Compound & Symmetry & Case & Method & Remark & Result & experimental value \\
\hline
ZnSiCl$_{6}$ & P3 & - & PET-MAD-S 1.6 (machine-learned potential) & - & Γ-point frequency of the computational cell's topmost phonon branch 575.9 cm^-1; energy relative to the ordered R$\bar{3}$ structure -0.799 meV per atom & - \\
AgLiO & Cmme & - & SevenNet-0 (machine-learned potential) & - & Γ-point frequency of the computational cell's topmost phonon branch 673.2 cm^-1 & - \\
CaMgMnO$_{4}$ & Fmm2 & - & SevenNet-l3i5 (machine-learned potential) & - & Γ-point frequency of the computational cell's topmost phonon branch 830.9 cm^-1 & - \\
ZnCd$_{2}$F$_{2}$Br$_{4}$ & P4/mmm & - & PBEsol & - & Γ-point frequency of the computational cell's topmost phonon branch 526.2 cm^-1; energy relative to the ordered I4/mmm structure -21.65 meV per atom & - \\
gray As & R$\bar{3}$m & - & vdW-DF-C09 & - & Γ-point frequency of the computational cell's topmost phonon branch 236.1 cm^-1 & - \\
ordered AgGa$_{0.5}$Al$_{0.5}$S$_{2}$ & Ama2 & - & SevenNet-l3i5+D3(BJ) (machine-learned potential) & - & Γ-point frequency of the computational cell's topmost phonon branch 437.8 cm^-1; energy relative to the ordered I$\bar{4}$ structure 90.42 meV per atom & - \\
Ta3WC4 & C2/c & - & MACE-MPA-0 (machine-learned potential) & - & Γ-point frequency of the computational cell's topmost phonon branch 642.7 cm^-1; energy per atom referenced to the C2/m-ordered phase with 46% unlike pairs 3.811 meV per atom & - \\
TiNbVN$_{3}$ & C2/c & - & MACE-MPA-0 (machine-learned potential) & - & Γ-point frequency of the computational cell's topmost phonon branch 570.7 cm^-1; energy relative to the ordered Imm2 structure -0.020 meV per atom & - \\
NaTaO$_{3}$ & R3c & - & PBEsol & - & Γ-point frequency of the computational cell's topmost phonon branch 942.5 cm^-1 & - \\
MnSe & I$\bar{4}$m2 & -1.2% biaxial strain parallel to (110) & SevenNet-0 (machine-learned potential) & doubtful & Γ-point frequency of the computational cell's topmost phonon branch 215.4 cm^-1; energy relative to the unstrained structure 0.871 meV per atom; mean in-plane stress σ$_{∥}$ (positive = tensile) -0.450 GPa & - \\
MnTe & R$\bar{3}$m & - & LDA & - & Γ-point frequency of the computational cell's topmost phonon branch 167.4 cm^-1; largest on-site spin moment 4.358 μ_B & MnTe (NiAs type, P63/mmc): ordered moment 5 μB (for Mn) \\
MgMnTe2 & P-4m2 & +2.4% uniaxial strain along [001] & PBE & - & Γ-point frequency of the computational cell's topmost phonon branch 252.6 cm^-1; largest on-site spin moment 4.175 μ_B; energy relative to the unstrained structure 1.264 meV per atom; longitudinal stress in uniaxial tension (+) or compression (−) 0.535 GPa & - \\
Sr$_{2}$TiRuO$_{6}$ & P4/mcc & - & MACE-MPA-0 (machine-learned potential) & - & Γ-point frequency of the computational cell's topmost phonon branch 741.8 cm^-1; energy relative to the ordered I4/m structure 9.983 meV per atom & - \\
SrPbTi2O6 & Imm2 & +3% uniaxial strain along [001] & PBE & - & Γ-point frequency of the computational cell's topmost phonon branch 786.8 cm^-1; energy relative to the unstrained structure 3.488 meV per atom; longitudinal stress in uniaxial tension (+) or compression (−) 2.825 GPa & - \\
FeSbO$_{4}$ & Cmmm & uniaxially strained by +2.4% along [010], zero transverse strain & PBEsol & - & Γ-point frequency of the computational cell's topmost phonon branch 680.0 cm^-1; largest on-site spin moment 3.704 μ_B; energy relative to the unstrained structure 4.961 meV per atom; longitudinal stress in uniaxial tension (+) or compression (−) 5.654 GPa & - \\
AlBr$_{3}$ & C2/m & - & PBE+D3(BJ) & - & Γ-point frequency of the computational cell's topmost phonon branch 371.2 cm^-1 & - \\
MnAu & Pm$\bar{3}$m & fixed MnZn cell & SevenNet-0 (machine-learned potential) & - & Γ-point frequency of the computational cell's topmost phonon branch 243.4 cm^-1 & - \\
NaBaZrBiO$_{6}$ & P4/nmm & - & MACE-MPA-0+D3(BJ) (machine-learned potential) & - & Γ-point frequency of the computational cell's topmost phonon branch 774.9 cm^-1; energy relative to the ordered F$\bar{4}$3m structure -9.520 meV per atom & - \\
YGaO$_{3}$ & R$\bar{3}$ & R$\bar{3}$ site ordering, fraction of unlike pairs = 43% & MACE-MPA-0 (machine-learned potential) & - & Γ-point frequency of the computational cell's topmost phonon branch 627.5 cm^-1; energy per atom referenced to the R32-ordered phase with 71% unlike pairs 35.67 meV per atom & - \\
NiO & R$\bar{3}$m & +5.4% [11$\bar{2}$0]/[1$\bar{1}$00] shear strain & MACE-MPA-0 (machine-learned potential) & - & Γ-point frequency of the computational cell's topmost phonon branch 471.2 cm^-1; energy relative to the unstrained structure 10.16 meV per atom; tangential stress 6.302 GPa & - \\
Sr2HfZrO6 & P4/mbm & - & PBEsol & - & Γ-point frequency of the computational cell's topmost phonon branch 808.0 cm^-1; energy relative to the ordered I4/m structure 0.087 meV per atom & - \\
rock-salt ZnO & Fm-3m & - & LDA & - & Γ-point frequency of the computational cell's topmost phonon branch 522.3 cm^-1 & - \\
MgO & - & two-dimensional structure & PBE & - & Γ-point frequency of the computational cell's topmost phonon branch 638.0 cm^-1 & - \\
Sr$_{2}$ZrSnO$_{6}$ & P4/mcc & - & SevenNet-l3i5 (machine-learned potential) & - & Γ-point frequency of the computational cell's topmost phonon branch 775.6 cm^-1; energy relative to the ordered I4/m structure 7.641 meV per atom & - \\
CdO & - & sheet, -2.4% biaxial strain in its plane & PBE & - & Γ-point frequency of the computational cell's topmost phonon branch 499.7 cm^-1; energy relative to the unstrained structure 13.06 meV per atom; average in-plane stress (tensile positive) -1.726 N/m & - \\